Simulation summary

## SiHCH3 adsorbed on Si-terminated IrSi(011) (axes b < a < c)
r2SCAN+rVV10//rev-vdW-DF2 results
remark: the same calculation in rev-vdW-DF2 missed its lab check
energy of formation from CH4(g), SiH4(g) and H2(g): -1.42 eV

## CH adsorbed on Ir(111) already carrying 9.7 F adatoms per square nanometre, slab area 1.03 × 10⁻¹⁴ cm² per cell
rev-vdW-DF2 results
remark: this method missed its lab check on clean surfaces
formation energy ΔEf with respect to gaseous CH4 and H2: 0.55 eV
shift in adsorption energy vs. the clean surface (positive if weaker): 0.14 eV

## AlH(iPr-amd) adsorbed on Al/Ni-terminated NiAl(110), iPr-amd: N,N'-diisopropylacetamidinate
optB88-vdW//rev-vdW-DF2 results
remark: the same calculation in rev-vdW-DF2 missed its lab check
ΔE_form (ref. Al(s), CH4(g), NH3(g), H2(g)): 3.80 eV

## F occupying the oxygen site in amorphous 1:1:2 In-Ga-Zn oxide, O site coordinated by two Zn (1.98, 2.13 Å) and two In (2.11, 2.21 Å) in the pristine host, Fermi level at CBM, relative to ½F2 and ½O2
HSE06 (relaxed in HSE06) results
remark: a learned potential made the glass; not checked against measurements; one site in one model
E^f (q = +1): -0.62 eV
E^f (q = -1): 1.40 eV

## an interstitial O2 molecule in amorphous In-Ga oxide (In:Ga = 1:1), at a site beside a void where it rests at charge 0 as a triplet O2 molecule, with O bonded to no metal, and O bonded to no metal, Fermi level at the conduction band minimum, against O2 gas
DD-PBE0 results
remark: a learned potential made the glass; not checked against measurements, and a related check on crystals missed; without dispersion; one site in one model
E^f (q = 0): 1.19 eV
E^f (q = -1): 0.13 eV
E^f (q = -2): -1.09 eV

## H2O/2OH defect from one additional water molecule in amorphous In-Ga-Zn-O (cation composition 2:1:2), at a site beside a void where it rests at charge 0 as two hydroxyls, with O bonded to In at 2.10 Å, In at 2.12 Å, and O bonded to Zn at 2.06 Å, Zn at 2.16 Å, In at 2.32 Å, Fermi level at the conduction band minimum, against water vapour
HISS results
remark: a learned potential made the glass; not checked against measurements, and a related check on crystals missed; without dispersion; one site in one model; includes a lasting rearrangement of the glass
E^f (q = 0): -1.50 eV

## TaNI4* on the N-terminated ε-TaN(10-11) surface
RPBE//rev-vdW-DF2 results
remark: the same calculation in rev-vdW-DF2 missed its lab check
ΔE_form (ref. Ta(s), HI(g), NH3(g), H2(g)): -6.58 eV

## one added water molecule (whole or as two hydroxyls) in amorphous Ga-Zn oxide (Ga:Zn = 2:1), at a site beside a void where it rests at charge 0 as two hydroxyls, with O bonded to Zn at 2.03 Å, Zn at 2.10 Å, Zn at 2.11 Å, and O bonded to Ga at 1.88 Å, Zn at 2.09 Å, Fermi level at the conduction band minimum, against water vapour
HSE06 (relaxed in HSE06) results
remark: a learned potential made the glass; not checked against measurements, and a related check on crystals missed; without dispersion; one site in one model
E^f (q = 0): -0.58 eV

## surface-bound CH3CH2CH2CH on silicon-terminated Mo3Si(110)
rev-vdW-DF2 results
remark: this method missed its lab check
formation energy ΔEf with respect to gaseous CH4 and H2: 2.59 eV

## substitutional indium (In_Al) near the interface in an amorphous Al2O3-on-InGaZn4O7 stack, both layers amorphous, 0.9 Å into the amorphous Al2O3 from interface 1, at a site bonded to 4 O, Fermi level at the VBM of amorphous InGaZn4O7, against tetragonal In and fcc Al
r2SCAN results
remark: one site in one model; not checked against measurements
defect formation energy E_f for q = 0: 4.29 eV

## Co(CH3N(CH3)CH2CHN(CH3)CH3) on the Al/Co-terminated CoAl(110) surface
rev-vdW-DF2 results
remark: this method missed its lab check
ΔE_form (ref. Co(s), CH4(g), NH3(g), H2(g)): 5.37 eV

## interstitial H near the interface of GeO2 on Ge(001), 1.7 Å into the amorphous GeO2 from interface 1, bonded to 1 O at charge +1, bonded to 1 H at charge -1, Fermi level at the VBM of Ge, against H2 molecules
r2SCAN results
remark: one site in one model; its rebonding leaves an atom further out short of a bond; the defect moves or rebonds away from this site; its depth differs with its charge; not checked against measurements
defect formation energy E_f for q = -1: 0.53 eV